{"formula": "β′-ZnAu", "case": "(111) top surface, current in that plane and perpendicular to [10-1], single crystal with fully diffuse surfaces", "xc": "r2SCAN + a Boltzmann size-effect model", "remark": "not checked against measurements; its bulk resistivity comes from a calculation that missed its lab check; the phonons aren't converged; the lattice has imaginary phonons at 295 K in one or more functionals", "295 K resistivity of a square nanowire, 5 nm × 5 nm cross-section [μΩ cm]": 25.6, "295 K resistivity of a square nanowire, 10 nm × 10 nm cross-section [μΩ cm]": 18.2, "295 K resistivity of a square nanowire, 20 nm × 20 nm cross-section [μΩ cm]": 14.2}
{"formula": "InCuPt₂", "sg": "P4/mmm", "case": "averaged over orientations, single crystal with fully diffuse surfaces", "xc": "r2SCAN + a Boltzmann size-effect model", "remark": "not checked against measurements; its bulk resistivity comes from a calculation that missed its lab check", "295 K resistivity of a square nanowire, 5 nm × 5 nm cross-section [μΩ cm]": 39.4, "295 K resistivity of a square nanowire, 10 nm × 10 nm cross-section [μΩ cm]": 23.6, "295 K resistivity of a square nanowire, 20 nm × 20 nm cross-section [μΩ cm]": 15.5, "295 K resistivity of a square nanowire, 50 nm × 50 nm cross-section [μΩ cm]": 10.6}